Simulation summary

IGZO (P2/m, no. 10), Zn-on-Ga antisite adjacent to a Zn-on-Ga antisite (ZnGa–ZnGa), Ga and Zn ordered in rows, charge 0, spin 1, about C2h symmetry, nucleus: Zn with 5 O at 1.96 to 2.20 Å, 2.04 Å from the atom with the most spin, mean of 4 alike; PBEsol on HSE06 geometries (remark: a mean over unlike nuclei or directions; not a gapped ground state in this method; the isotropic part lacks core polarization); ⁶⁷Zn isotropic hyperfine interaction A$_{iso}$: -7.81 MHz; axial hyperfine parameter b(⁶⁷Zn) (where A∥ = a + 2b): -1.27 MHz